Within PBE, tetragonal Pd-Cu-In compound PdCuIn4 in No. 97 is found to have a lowest optical phonon at the zone centre (negative if imaginary) of 72.60 cm⁻¹.
Within PBE, ZrTi3O8 in Cmmm (-1.6% biaxial strain in the (010) plane) (remark: doubtful) is found to have a mean electron effective mass of 1.00 electron masses.